SiO₂/Si(001) interface at a compressive biaxial strain of 1.5%, Si atom (bonded to 1 H at 1.46 Å, 2 O at 1.62 to 1.76 Å and 1 Si at 2.31 Å; bonded to the added H; 0.2 Å into the Si from the interface) at interstitial H (charge +1; 0.5 Å into the amorphous SiO2 from the interface) in a stack; PBEsol ΔSCF on HSE06 geometries (remark: atoms' shifts narrowly missed their lab check; one small model of the interface; includes a wider rearrangement of the stack; a final state kept from drawing electrons into an empty level; the frozen core made Si's shifts 12% too large in test molecules); Si 2p core-level shift relative to the same atom in the defect-free structure: 0.56 eV; Si 2p initial-state shift referenced to the same atom without the defect: 0.66 eV; final-state contribution to the Si 2p core-level shift relative to the same atom without the defect: -0.10 eV
c-Si, germanium–hydrogen complex (Ge_Si–Hᵢ), charge -1, atom: Si with 1 H at 1.64 Å, 3 Si at 2.34 Å and 1 Ge at 2.58 Å, 1.6 Å from the defect; r²SCAN ΔSCF (remark: such values missed their lab check; one k-point can split like atoms by about 0.3 eV; the frozen core may make Si's shifts 10 to 20% too large; it gave Si-H's shift the wrong sign); EB(Si 2p) − EB(Si 2p, perfect crystal): -0.46 eV